{"compound": "aminated monoclinic HfO2(001) (bridging NH2: 3.8 nm⁻², bridging OH: 3.8 nm⁻²)", "system": "surface Hf atom (bonded to 6 O; 1.7 Å below the adsorbate-free surface's top heavy atom) beside intact adsorbed O3, coverage 0.95 per nm²", "method": "r2SCAN+rVV10", "remark": "the surface is metastable, as it has a lower form; at best metastable, as a reacted form is lower; a bond of the surface opens", "Hf-O bond length (min) [angstrom]": 1.99, "maximum bond distance r_max(Hf–O) [angstrom]": 2.21}